With DD-PBE0, we obtain for one Cl atom replacing one O atom in a-InGaZnO₄ at a reduced density of 5.24 g/cm³ (at an O site with original bond lengths of 1.82 and 1.89 Å (Ga–O) and 2.03 Å (Zn–O)) (remark: a learned potential made the glass; not checked against measurements; one site in one model) an incorporation energy of ½Cl₂ into the O vacancy (initial charge 0, final charge +1, Fermi energy at the CBM, negative if exothermic) of -2.57 eV and an incorporation energy of ½Cl₂ into the O vacancy (initial charge +2, final charge +1, Fermi energy at the CBM, negative if exothermic) of -3.00 eV.